We ran r2SCAN on Li2HgAl2S5 (space group C2221) and found that its total magnetic moment per atom is 0.00 μB/atom.

When Ir2 Pt5 Sn7 Ta6 (space group C2) is calculated with r2SCAN, the total magnetic moment per atom is 0.00 μB/atom.

We ran PBEsol on Hf (space group I-43d) and found that its total magnetic moment per atom is 0.00 μB/atom.

When Y3ZrN4 (space group Cmmm) is calculated with r2SCAN+rVV10, the total magnetic moment per atom is 0.00 μB/atom.

We ran r2SCAN on Cu6 Ga4 Hf1 Zn2 (space group Immm) and found that its total magnetic moment per atom is 0.00 μB/atom.

When Nb2 O5 (space group C2/m) is calculated with r2SCAN+rVV10, the total magnetic moment per atom is 0.00 μB/atom.

We ran HSE06+D3 on Ca1 Sn1 Te2 (space group P4/mmm) and found that its total magnetic moment per atom is 0.00 μB/atom.

When La2 N1 Sc1 Si1 Sn1 Zr1 (space group C2/m) is calculated with r2SCAN (remark: the magnetic order is undecided), the total magnetic moment per atom is 0.20 μB/atom.

When Cs8 Po1 S39 Si8 Ta8 (space group P1) is calculated with HSEsol, the total magnetic moment per atom is 0.00 μB/atom.

We ran r2SCAN on La1 O9 Ta3 (space group Pnma) and found that its total magnetic moment per atom is 0.00 μB/atom.

When perovskite-type AgTiO₂F is calculated with r2SCAN, the total magnetic moment per atom is 0.00 μB/atom.

When Ag3 Nb1 O4 (space group P-1) is calculated with r2SCAN, the total magnetic moment per atom is 0.00 μB/atom.

We ran r2SCAN on N9 Na1 Sc9 (space group P4/mmm) (remark: the magnetic order is undecided) and found that its total magnetic moment per atom is 0.04 μB/atom.

When Cs3CoFeWN4 (space group P-1) is calculated with r2SCAN (remark: the magnetic order is undecided), the total magnetic moment per atom is 0.10 μB/atom.

When Cu1 Lu1 O4 Zn2 (space group R-3m) is calculated with r2SCAN, the total magnetic moment per atom is 0.00 μB/atom.

When Pd2 Si1 (space group I4/mmm) is calculated with r2SCAN, the total magnetic moment per atom is 0.00 μB/atom.

When Cu2 Se1 (space group P4₃2₁2) is calculated with PBEsol, the total magnetic moment per atom is 0.00 μB/atom.

When ordered In₁.₅Al₀.₅O₃ (space group R3) is calculated with r2SCAN, the total magnetic moment per atom is 0.00 μB/atom.

When Cu3 K1 O4 (space group Pm-3n) is calculated with r2SCAN+U+rVV10, the total magnetic moment per atom is 0.00 μB/atom.

We ran r2SCAN on As2 Hf3 Sb1 Si3 (space group C2/m) and found that its total magnetic moment per atom is 0.00 μB/atom.

When Cd10 Gd1 Na1 O8 S4 (space group P1) is calculated with r2SCAN (remark: the magnetic order is undecided), the total magnetic moment per atom is 0.29 μB/atom.

When Ba2 C1 O4 (space group Pnma) is calculated with r2SCAN, the total magnetic moment per atom is 0.00 μB/atom.

We ran r2SCAN+rVV10 on RbH (space group Pm-3m) and found that its total magnetic moment per atom is 0.00 μB/atom.

When ordered CuInSe₁.₅S₀.₅ (space group C2) is calculated with r2SCAN, the total magnetic moment per atom is 0.00 μB/atom.

When C15 HfCo₂ is calculated with r2SCAN, the total magnetic moment per atom is 0.68 μB/atom.

When Cu2WO4 (space group I41/amd) is calculated with r2SCAN+U, the total magnetic moment per atom is 0.00 μB/atom.

We ran PBEsol on Ge3 Hf1 Th4 (space group I4/mcm) and found that its total magnetic moment per atom is 0.00 μB/atom.

We ran r2SCAN+U on Cu1 Ge1 O3 (space group C2/m) and found that its total magnetic moment per atom is 0.00 μB/atom.

We ran r2SCAN on Ta9TlGaTe4 (space group P4/mmm) and found that its total magnetic moment per atom is 0.00 μB/atom.

When Cu2GaAlO4 (space group R-3m) is calculated with r2SCAN, the total magnetic moment per atom is 0.00 μB/atom.

We ran HSE06 on half-Heusler ZrNiSn and found that its total magnetic moment per atom is 0.00 μB/atom.

When O7 V3 (space group C2) is calculated with r2SCAN (remark: the magnetic order is undecided), the total magnetic moment per atom is 0.10 μB/atom.